reaction Al(Me-amd)(C2H5)2* → Al(C2H5)2* + Me-amd* on Al/Cu-terminated η2-CuAl(001) (axes b < c < a), Me-amd: N,N'-dimethylacetamidinate by RPBE//rev-vdW-DF2 (remark: this method puts whole depositions too far uphill) => reaction energy (each species adsorbed separately) -0.65 eV
SiHCl2* on Si-terminated RhSi(011) (MnP prototype, b < a < c) at a preadsorbed Si coverage of 12.6 nm⁻², 1.58 nm² cell by rev-vdW-DF2 (remark: this method missed its lab check on clean surfaces; an adsorbed state may be short-lived; the search may have missed a lower arrangement of the layer) => change in adsorption energy from the clean surface (positive if weaker) 0.63 eV
Ge (germanium), sulfur–oxygen complex (S_{Ge}–O_{i}), at the measured lattice, charge +1, spin 1/2, about C1 symmetry, nucleus: O with 2 Ge at 1.76 to 1.80 Å, part of the defect, 3.68 Å from the atom with the most spin by r2SCAN on HSE06 geometries => quadrupole coupling eQVzz/h of ¹⁷O -6.68 MHz, net spin on the atom (in its Voronoi cell) 0.005 electrons
a single Nb adatom on monolayer 1T-SnS2 by transition-state theory on rev-vdW-DF2 with r2SCAN+rVV10's prefactor (remark: the same calculation in r2SCAN+rVV10 missed its lab check on barriers) => rate per path of hopping in the easiest direction (25 °C) 0.16 s⁻¹, rate per path of hopping in the easiest direction (100 °C) 87 s⁻¹, rate per path of hopping in the easiest direction (250 °C) 120000 s⁻¹, rate per path of hopping in the easiest direction (400 °C) 6.4e+06 s⁻¹